| crystal | space group | case | method | remark | result |
|---|---|---|---|---|---|
| AlN | - | point defect Ru<sub>Al</sub>, charge -1, spin 1, about C3v symmetry, nucleus: Al with 4 N at 1.82 to 1.90 Å, 3.15 Å from the atom with the most spin, mean of 6 alike | r²SCAN on HSE06 geometries | the ground state is unsure | ²⁷Al nuclear quadrupole coupling constant (NQCC) -5.38 MHz; local spin population from Voronoi analysis 0.020 electrons |
| HfF<sub>4</sub>(100) | - | ligand transfer F* + AlH(CH3)2 → H* + AlF(CH3)2, which hands H to a top Hf atom (originally bonded to 6 F), 1.52 nm² surface cell | transition-state theory on r²SCAN+rVV10 | this method missed its lab check on barriers; a higher saddle may lie on the way; a lower path may exist; the products lie above the transition state | log10 of the unimolecular rate constant in s⁻¹ at 150 °C, adsorbed state to transition state 5.5; log10 of the unimolecular rate constant in s⁻¹ at 250 °C, adsorbed state to transition state 6.8; log10 of the unimolecular rate constant in s⁻¹ at 350 °C, adsorbed state to transition state 7.7 |
| amorphous In-Zn oxide (In:Zn = 2:1) | - | In atom (bonded to 5 O; 1.95 Å from the defect) at an O vacancy (charge +2; the missing O was bonded to 3 In; nearest metals In at 1.9 Å, In at 2.2 Å, In at 2.5 Å, In at 3.0 Å and In at 3.2 Å) | HSE06 on r²SCAN geometries | such values missed their lab check, which had only other elements; a learned potential made the glass | nuclear quadrupole interaction constant C_Q(¹¹⁵In) 224 MHz |
| diffusion of Y along the coincidence interface between Rh(111) and Ti-terminated TiN(111) | - | 16:13 lattice match, 13.9° rotation, strains of -0.4% and -0.4% in TiN | RPBE | the same calculation in r2SCAN missed its lab check; an idealized interface | relative stability of substitutional Y (energy above the lowest-energy Y state there) 0.00 eV; energy difference between the substitutional Y–vacancy pair on Rh sites and the most stable state of Y there 0.89 eV |
| α-Al<sub>2</sub>O<sub>3</sub> | - | point defect Ta<sub>Al</sub>, charge 0, spin 1, about C3 symmetry, nucleus: Al with 6 O at 1.84 to 2.00 Å, 3.5 Å from the atom with the most spin, mean of 3 alike | HSE06 | - | ²⁷Al nuclear quadrupole coupling constant (NQCC) -5.07 MHz; asymmetry parameter η 0.39; local spin population from Voronoi analysis 0.004 electrons; N<sub>s</sub>↑ − N<sub>s</sub>↓ in the atom's PAW sphere 0.002 electrons; local p-channel spin population (PAW-sphere projection) 0.002 electrons; d-orbital spin population in the atom's PAW sphere 0.001 electrons |
| tetragonal ordered In<sub>0.5</sub>Al<sub>0.5</sub>P | P-4m2 | point defect Li<sub>In</sub> | r2SCAN | - | number of unpaired electrons (q = -1) 1; number of unpaired electrons (q = -2) 0.0 |
| cubic TaC | Fm-3m | vacancy-mediated migration of rhodium, Ta-site substitutional–vacancy pair, vacancy also on the Ta site | PBEsol on r²SCAN geometries | not checked against measurements | E<sub>b</sub>(solute–vacancy), with E<sub>b</sub> > 0 for attraction 0.33 eV |
| tetragonal TiAlN<sub>2</sub> | I4<sub>1</sub>/amd | vacancy-mediated migration of osmium, ordered compound, not a random alloy, X_N–V_N pair (X = migrating atom) | PBEsol on r²SCAN geometries | not checked against measurements; activation energies built on it missed their lab check | migration barrier in all three dimensions 3.41 eV; peak energy of the highest impurity–vacancy exchange step, measured from the most strongly bound impurity–vacancy pair 0.99 eV |
| cubic TiN | Fm-3m | P bound to the N vacancy, P coordinated by 6 Ti | r²SCAN+rVV10 on rescaled r²SCAN geometries | not checked against measurements; the small cell strains the interstitial, raising its energy | ZPE-uncorrected E<sub>bind</sub>(P_i–vacancy) with attraction taken as positive 7.11 eV; trapping energy of interstitial phosphorus at the vacancy (positive if trapping is favourable, including r2SCAN zero-point energy) 7.11 eV |
| HfC | Fm-3m | in tension along [111], other stresses relaxed | PBEsol | past the first instability in r2SCAN | Cauchy stress at 32.5% tensile strain 83.5 GPa; Cauchy stress at 35% tensile strain 84.1 GPa; Cauchy stress at 37.5% tensile strain 83.7 GPa; Cauchy stress at 40% tensile strain 81.2 GPa |
| gas-phase oxidative addition Rh(EtCp)(CO) + CH3CH2I → Rh(C2H5)(EtCp)I(CO) | - | - | transition-state theory with Eckart tunneling on ωB97M-V//ωB97X-D3(BJ) | this method missed its lab check on rates; overstated, as the saddle lies below the reactants; may be far slower at low pressure; backside and radical paths weren't searched | log₁₀[k<sub>∞</sub>(100 °C)/(cm³ molec⁻¹ s⁻¹)] -14.6; log₁₀[k<sub>∞</sub>(200 °C)/(cm³ molec⁻¹ s⁻¹)] -14.8; log₁₀[k<sub>∞</sub>(300 °C)/(cm³ molec⁻¹ s⁻¹)] -15.0; log₁₀[k<sub>∞</sub>(400 °C)/(cm³ molec⁻¹ s⁻¹)] -15.1 |
| As at the Ga site near the cation-terminated In<sub>0.5</sub>Ga<sub>0.5</sub>As(001) interface with Al<sub>2</sub>O<sub>3</sub> on top | - | 3.1 Å into the In<sub>0.5</sub>Ga<sub>0.5</sub>As from interface 1, the upper cation-terminated (001) face of In<sub>0.5</sub>Ga<sub>0.5</sub>As against Al<sub>2</sub>O<sub>3</sub>, site bonded to 4 As | r2SCAN | one site in one model; the defect moves or rebonds away from this site; the same calculation in HSE06 missed its lab check | effective correlation energy U_eff at charge state +1 0.28 eV; effective correlation energy U_eff at charge state 0 0.91 eV |
| H<sub>2</sub>O<sub>2</sub>(ads) → 2 OH(ads) on Mo(110) with 10.7 preadsorbed O atoms per nm² | - | surface cell area 1.12 nm² | optB88-vdW//rev-vdW-DF2 | the same calculation in rev-vdW-DF2 missed its lab check on clean surfaces' barriers; the layer has a lower arrangement that the search missed; any barrier to entering the layer is left out; no saddle, as the path falls straight to the products; the top lies below the separated reactants or products | peak energy of the proposed reaction pathway with respect to the gaseous reactant -0.97 eV |
| short-circuited W(110)/Hf<sub>0.5</sub>Zr<sub>0.5</sub>O<sub>2</sub>(001)/W(110) capacitor with a polar Pca2_1 film | - | 8 cation planes thick, ordered alloy, bcc W strained to fit the film, abrupt single-domain model, polarization counted from cubic fluorite, with Mo in place of all the outermost cations and 1 O added for each outermost cation at its top interface, at the top electrode | PBEsol with a finer k-mesh on r²SCAN+rVV10 geometries | the same calculation in r2SCAN+rVV10 missed its lab check; sensitive to spin; includes any change in the interface's bonding | n-type SBH difference between polarization states (away from minus toward the electrode) 0.01 eV |
| gas-phase abstraction reaction between Co(acac)2 and chlorine atoms producing Co(CH<sub>3</sub>C(O)CHC(CH<sub>2</sub>)O)(acac) plus HCl | - | acac: acetylacetonate | ωB97X-D3(BJ) | - | Hirshfeld partial charge on the Co atom of the first product 0.42 e; length of the newly formed Cl–H bond in the second product 1.28 Å; MBO of the newly formed Cl–H bond in product 2 0.99; Hirshfeld charge on Cl in the second product -0.13 e |
| ferroelectric LiNbO<sub>3</sub> | - | point defect Ir<sub>Nb</sub> | HSE06 | spin-orbit coupling matters here, and is left out; less sure for a partly filled d or f shell; the host's gap is unsure | (2+/+) defect level above the top of the valence band 1.08 eV; (2+/+) defect level below the bottom of the conduction band 4.05 eV; (+/0) defect level above the top of the valence band 2.29 eV; (+/0) defect level below the bottom of the conduction band 2.84 eV; (0/-) defect level above the top of the valence band 2.64 eV; (0/-) defect level below the bottom of the conduction band 2.49 eV |